Y4SnTe4 (yttrium tin telluride) (space group #12) | DFT (r2SCAN) | average volume per atom 33 Å3/atom
LaZrAs (space group P4/nmm) | DFT (r2SCAN) | average volume per atom 25 Å3/atom
Ca6SnSiNF (space group #216) | r2SCAN+SOC | average volume per atom 22 Å3/atom
intermetallic Fe3RuCo2Ni2 (space group #42) | PET-OMat-S (machine-learned potential) | average volume per atom 11 Å3/atom
In2Sb4Te9 (space group #8) | HSE06+D3 | average volume per atom 32 Å3/atom
TiNiAl5 (space group Cm) | DFT (PBEsol) | average volume per atom 15 Å3/atom
Cd2CoAs2O8 (space group #2) | DFT (PBEsol) | average volume per atom 13 Å3/atom
PbZnSeTe (space group P3m1) | r2SCAN+D3(BJ) | average volume per atom 31 Å3/atom
MgAuInTe3 (magnesium gold indium telluride) (space group #1) | DFT (r2SCAN) | average volume per atom 33 Å3/atom
Mg4Ru2IrAu (space group C2/m) | DFT (r2SCAN) | average volume per atom 15 Å3/atom
CaTa2Ru3 (space group P4/mmm) | SevenNet-l3i5 (machine-learned potential) | average volume per atom 17 Å3/atom
intermetallic Mo3Pb (space group #223) | DFT (r2SCAN) | average volume per atom 17 Å3/atom